Computed values

A C-on-Ga substitution (site 2 of 4) in ordered GaSe0.25S0.75 in P3m1, #156 (substituted fraction x = 1/16) was studied in PBE+D3(BJ), where its lattice constant a equals 3.633 Å, its lattice constant c equals 15.38 Å, its mean distance from the doped site to its 4 nearest neighbours equals 1.977 Å and its change in volume per atom equals -2.432 %.
CdPd11Au6In6Sn6 in P31m, #157 was studied in r²SCAN, where its lattice constant a equals 7.759 Å and its lattice constant c equals 11.31 Å.
Within GGA-PBE, a Co-on-Li substitution in LiSrSbS3 in P21/c, #14 (substituted fraction x = 1/4) is found to have a lattice constant a of 5.999 Å, a lattice constant b of 12.38 Å, a lattice constant c of 7.937 Å, a mean distance from the doped site to its 4 nearest neighbours of 2.349 Å and a change in volume per atom of -1.798 %.
In substituting for Sn in SrSnS3 in Pnma (12.5% In) was studied in GGA-PBEsol, where its lattice constant a equals 8.074 Å, its lattice constant b equals 3.880 Å, its lattice constant c equals 14.16 Å, its mean distance from the doped site to its 6 nearest neighbours equals 2.631 Å and its change in volume per atom equals -0.052 %.
ordered Mo0.5W0.5Co2 in F-43m, #216 was studied in GGA-PBEsol, where its lattice constant a equals 6.528 Å.
Within GGA-PBE, an O-on-N substitution (next to 3 Al and 3 Sc) in YScAlN3 in P3m1, #156 (substituted fraction x = 1/12) is found to have a lattice constant a of 3.194 Å, a lattice constant c of 7.812 Å, a mean distance from the doped site to its 6 nearest neighbours of 2.271 Å and a change in volume per atom of -0.415 %.
Within GGA-PBE, BaAl2P2 in P63/mmc, #194 is found to have a lattice constant a of 3.973 Å and a lattice constant c of 17.90 Å.
Within GGA-PBE, an In-on-Zn substitution in zinc silicon nitride in P3m1, #156 (substituted fraction x = 1/9) is found to have a lattice constant a of 3.104 Å, a lattice constant c of 5.306 Å, a mean distance from the doped site to its 4 nearest neighbours of 2.106 Å and a change in volume per atom of 2.724 %.
Experimentally, PbTe (Fm-3m) has a = 6.454 Å (fcc, 298 K) and a density of 8.16 g/cm³ (given as specific gravity). rock-salt lead(II) telluride in Fm-3m, #225 was studied in GGA-PBEsol, where its lattice constant a equals 6.436 Å, its density equals 8.341 g/cm³, its mean distance to the nearest neighbour equals 3.218 Å and its shortest distance between two atoms equals 3.218 Å.
Within GGA-PBEsol, CrCoCu in Imm2, #44 is found to have a lattice constant a of 2.487 Å, a lattice constant b of 3.503 Å, a lattice constant c of 7.426 Å, a density of 8.955 g/cm³, a mean distance to the nearest neighbour of 2.438 Å and a shortest distance between two atoms of 2.433 Å.
A Zr-on-Sn substitution in HfSnS2Se2 in P3m1, #156 (substituted fraction x = 1/4) was studied in PBE+D3(BJ), where its lattice constant a equals 3.707 Å, its lattice constant c equals 11.87 Å, its mean distance from the doped site to its 6 nearest neighbours equals 2.645 Å and its change in volume per atom equals 0.192 %.
Within GGA-PBE, S substituting for As in In2NAs in Pmn21 (under +2.4% of biaxial strain in the (001) plane (on the ordered crystal's own axes), 12.5% S) is found to have a lattice constant a of 3.961 Å, a lattice constant b of 7.225 Å, a lattice constant c of 6.227 Å, a mean distance from the doped site to its 4 nearest neighbours of 2.667 Å and a change in volume per atom of -0.247 %.